Simulation summary

Formula, Space group, Theory, Remark, Highest-frequency Γ mode without LO–TO splitting [cm⁻¹]
tetragonal CoFeGa2Ir2Mn2, "P-4m2, tetragonal", PBEsol, without LO-TO splitting, 278
orthorhombic GaN4ScY2, "Cmmm, orthorhombic", SevenNet-l3i5 (machine-learned potential), without LO-TO splitting, 624
CdI2-type HfTe2, -, rev-vdW-DF2, without LO-TO splitting, 178
Pb3S2Se, P63/mmc, PET-OMat-S (machine-learned potential), without LO-TO splitting, 203
tetragonal Hg2MgTe4Zn, "P-4m2, tetragonal", PET-MAD-S 1.6+D3(BJ) (machine-learned potential), without LO-TO splitting, 281
monoclinic PbRb2Se4Sn2, "C2/m, monoclinic", PET-OMat-S (machine-learned potential), without LO-TO splitting, 188
tetragonal BeNaSb, "P4/nmm, tetragonal", SevenNet-0 (machine-learned potential), without LO-TO splitting, 367
orthorhombic CuMgSe2, "Cmc21, orthorhombic", PET-OMat-S (machine-learned potential), without LO-TO splitting, 294